DFT results

Al3Ti [I4/mmm, No. 139], vacancy-assisted Bi migration, substitutional on the Al site, paired with V_Al / RPBE on r²SCAN geometries (remark: not checked against measurements; an upper bound; activation energies built on it missed their lab check) / migration barrier (within the (001) plane): 0.95 eV / upper bound on the migration barrier (in all three dimensions): 1.62 eV / top of the highest hop in which the guest moves (above the lowest guest-vacancy pair): 0.49 eV
second transition state in the aqueous cleavage of the Si-Si bond of Si(OH)3-SiH2BH3⁻ (a cluster model of boron-doped silicon) by OH⁻, 3 further explicit waters, etchant at 1 mol/L, associative path; at this point: Si-Si breaks and H transfer / B3LYP-D4/C-PCM (remark: continuum solvation is poor at so high a charge) / Si-Si distance (bond to the leaving group): 3.071 Å / magnitude of the imaginary frequency: 189 cm-1
Pt [Fm-3m], Nb on Pt's site at the top of the slip by 1/6[11-2] on (111) / r²SCAN (remark: not checked against measurements) / segregation energy (on the site nearest the fault plane, negative if bound): -0.062 eV / segregation energy (on the lowest site near the fault, negative if bound): -0.087 eV / change in the fault energy per 1% of sites (estimated for a dilute random solution): -8.0 mJ/m²
a-In-Ga-O (cation ratio In:Ga = 3:1), In atom (with a share of the trapped electrons; neighbours O at 2.15, 2.24, 2.29 and 2.29 Å; nearest metal In at 2.88 Å; 2.81 Å from the defect) at interstitial H (charge -1; as a hydroxyl; nearest metals In at 2.5 Å, Ga at 2.7 Å, In at 2.8 Å, In at 2.8 Å and In at 3.1 Å) / r²SCAN ΔSCF (remark: not checked against measurements; a learned potential made the glass; metals trap two of the electrons, and in HSE06 such forms are almost never as stable as charge +1; without the cell's charged background, about 0.2 eV higher per unit of positive charge) / core-level In 3d binding-energy shift (relative to its element's mean in the defect-free film): -0.45 eV
(NH2 + H)/Si(100)-(2×1) (one pair per dimer, all NH2 on one side of the row), C atom (in C5H2F6O2; bonded to 3 F and C; one of 2 alike) of reacted hexafluoroacetylacetone (enol) (inserted into a surface Si-Si bond), 0.85 nm⁻² coverage / r²SCAN ΔSCF on r²SCAN+rVV10 geometries (remark: not checked against measurements; other products may be lower) / initial-state part of the C 1s shift (relative to C bonded to 3 F and C in gaseous Hhfac, a mean over 2 such atoms): -0.83 eV
dissociation of adsorbed MoBr4 into MoBr3* and Br* on Si-terminated MoSi2(112) (tetragonal phase) bearing 6.5 CH3 per nm², 1.24 nm² of surface per periodic cell / r²SCAN+rVV10//rev-vdW-DF2 (remark: the same calculation in rev-vdW-DF2 missed its lab check on clean surfaces' barriers; the layer has a lower arrangement that the search missed; the surface itself rearranges; the layer rearranges into a higher form than its reference, and a lower one may exist; may include a further rebuilding of the surface) / energy of the transition state relative to the gas-phase reactant: 0.82 eV
amorphous mixed oxide of indium, gallium and zinc in the atomic proportions 5:1:3, O atom (bonded to 2 In and 2 Zn; to 3 In and 2 Zn without the defect; 2.63 Å from the defect) at an O vacancy holding one H (charge -1; as H on metal; the missing O was bonded to 3 In and 1 Zn; nearest metals In at 2.0 Å, In at 2.0 Å, Zn at 2.3 Å, In at 2.5 Å and In at 3.7 Å) / r²SCAN (remark: such values missed their lab check; a learned potential made the glass; it may ionize in a larger cell; metals trap two of the electrons, and in HSE06 such forms are almost never as stable as charge +1) / quadrupole coupling C_Q of ¹⁷O: -1.65 MHz / field-gradient asymmetry η: 0.70
AlH2(acetylacetonate) adsorbed on Al-terminated NiAl(100), acac: acetylacetonate / detailed balance with unit sticking on r²SCAN+rVV10//rev-vdW-DF2 (remark: the same calculation in rev-vdW-DF2 missed its lab check on binding energies; a bond is so stretched that an adsorbate may be little more than its pieces) / log10 of the desorption rate constant in s⁻¹ (200 °C): -22.7 / log10 of the desorption rate constant in s⁻¹ (300 °C): -15.3 / log10 of the desorption rate constant in s⁻¹ (400 °C): -10.1